crystal & symmetry & theory & mass density [g/cm3] & decomposition energy (negative if stable) [meV per atom] & atomisation energy per atom [eV/atom] \\
\hline
trigonal LiCuI$_{2}$ & P3m1 & r2SCAN+rVV10 & 4.65 & 28 & 2.91 \\